{"formula": "ZnBe2Te3", "sg": "P3m1", "case": "temperature: 300", "xc": "Boltzmann equation in PET-MAD, on a structure that the potential relaxed and DFT didn't", "share of the lattice thermal conductivity that is tunnelling between modes at 300 K by the Boltzmann equation in a learned potential [%]": 0.31, "share of the heat-carrying phonons' scattering that is by four-phonon collisions at 300 K by the Boltzmann equation in a learned potential [%]": 11.0, "free path beyond which half of the heat is carried at 300 K by the Boltzmann equation in a learned potential [nm]": 189.5, "lattice thermal conductivity along a at 300 K by the Boltzmann equation in a learned potential [W/(m K)]": 26.78, "lattice thermal conductivity along b at 300 K by the Boltzmann equation in a learned potential [W/(m K)]": 26.78, "lattice thermal conductivity along c at 300 K by the Boltzmann equation in a learned potential [W/(m K)]": 19.58}
{"formula": "NbPO5", "sg": "#9", "case": "temperature: 300", "xc": "Boltzmann equation in PET-MAD, on a structure that the potential relaxed and DFT didn't", "share of the lattice thermal conductivity that is tunnelling between modes at 300 K by the Boltzmann equation in a learned potential [%]": 11.00, "share of the heat-carrying phonons' scattering that is by four-phonon collisions at 300 K by the Boltzmann equation in a learned potential [%]": 22.0, "free path beyond which half of the heat is carried at 300 K by the Boltzmann equation in a learned potential [nm]": 8.1, "lattice thermal conductivity along a at 300 K by the Boltzmann equation in a learned potential [W/(m K)]": 4.58, "lattice thermal conductivity along b at 300 K by the Boltzmann equation in a learned potential [W/(m K)]": 1.62, "lattice thermal conductivity along c at 300 K by the Boltzmann equation in a learned potential [W/(m K)]": 3.88}
{"formula": "NaB5C", "sg": "P4mm", "case": "temperature: 300", "xc": "Boltzmann equation in PET-MAD, on a structure that the potential relaxed and DFT didn't", "share of the lattice thermal conductivity that is tunnelling between modes at 300 K by the Boltzmann equation in a learned potential [%]": 2.72, "share of the heat-carrying phonons' scattering that is by four-phonon collisions at 300 K by the Boltzmann equation in a learned potential [%]": 16.3, "free path beyond which half of the heat is carried at 300 K by the Boltzmann equation in a learned potential [nm]": 14.6, "lattice thermal conductivity along a at 300 K by the Boltzmann equation in a learned potential [W/(m K)]": 15.41, "lattice thermal conductivity along b at 300 K by the Boltzmann equation in a learned potential [W/(m K)]": 15.41, "lattice thermal conductivity along c at 300 K by the Boltzmann equation in a learned potential [W/(m K)]": 17.28}
{"formula": "MgZr7O15", "sg": "#2", "case": "temperature: 300", "xc": "Boltzmann equation in PET-MAD, on a structure that the potential relaxed and DFT didn't", "share of the lattice thermal conductivity that is tunnelling between modes at 300 K by the Boltzmann equation in a learned potential [%]": 65.19, "share of the heat-carrying phonons' scattering that is by four-phonon collisions at 300 K by the Boltzmann equation in a learned potential [%]": 4.7, "free path beyond which half of the heat is carried at 300 K by the Boltzmann equation in a learned potential [nm]": 1.6, "lattice thermal conductivity along a at 300 K by the Boltzmann equation in a learned potential [W/(m K)]": 1.87, "lattice thermal conductivity along b at 300 K by the Boltzmann equation in a learned potential [W/(m K)]": 1.72, "lattice thermal conductivity along c at 300 K by the Boltzmann equation in a learned potential [W/(m K)]": 1.73}
{"formula": "Ag4Bi2O5", "sg": "#52", "case": "temperature: 300", "xc": "Boltzmann equation in PET-MAD, on a structure that the potential relaxed and DFT didn't", "share of the lattice thermal conductivity that is tunnelling between modes at 300 K by the Boltzmann equation in a learned potential [%]": 40.31, "share of the heat-carrying phonons' scattering that is by four-phonon collisions at 300 K by the Boltzmann equation in a learned potential [%]": 15.2, "free path beyond which half of the heat is carried at 300 K by the Boltzmann equation in a learned potential [nm]": 5.7, "lattice thermal conductivity along a at 300 K by the Boltzmann equation in a learned potential [W/(m K)]": 1.13, "lattice thermal conductivity along b at 300 K by the Boltzmann equation in a learned potential [W/(m K)]": 0.67, "lattice thermal conductivity along c at 300 K by the Boltzmann equation in a learned potential [W/(m K)]": 0.71}
{"formula": "Na3VOS3", "sg": "Cmc21", "case": "temperature: 300", "xc": "Boltzmann equation in PET-MAD, on a structure that the potential relaxed and DFT didn't", "share of the lattice thermal conductivity that is tunnelling between modes at 300 K by the Boltzmann equation in a learned potential [%]": 23.42, "share of the heat-carrying phonons' scattering that is by four-phonon collisions at 300 K by the Boltzmann equation in a learned potential [%]": 21.5, "free path beyond which half of the heat is carried at 300 K by the Boltzmann equation in a learned potential [nm]": 7.9, "lattice thermal conductivity along a at 300 K by the Boltzmann equation in a learned potential [W/(m K)]": 1.07, "lattice thermal conductivity along b at 300 K by the Boltzmann equation in a learned potential [W/(m K)]": 0.89, "lattice thermal conductivity along c at 300 K by the Boltzmann equation in a learned potential [W/(m K)]": 1.41}